Calculated properties

| formula | symmetry | theory | remark | ΔE_mix vs. Fm-3m LaP and Fm-3m YP [meV atom⁻¹] |
|---|---|---|---|---|
| La3YP4 | Pm-3m | vdW-DF-C09 | doubtful: it includes the strain energy of another functional's geometry | 36.89 |